Computed values

r2SCAN+rVV10 run on α-cristobalite SiO2(101) with 4.9 single silanols per nm², band of the bend of CH bonded to two C and Hf (mixed with the C-C stretch of CH bonded to two C and Hf; the highest in wavenumber of 5 such; 4 modes per cell) at the reacting site after the step O-Hf(C5H5)2Cl* + H2O → O-Hf(C5H5)2(OH)* + HCl (earlier: HfCp2Cl2 binds at O-H and loses Cl as HCl), 1.6 nm² cell (remark: such values missed their lab check in r2SCAN+rVV10; the product may have lower forms) finished: harmonic wavenumber (intensity-weighted mean) = 1471 cm-1, harmonic wavenumber with D in place of H = 1350 cm-1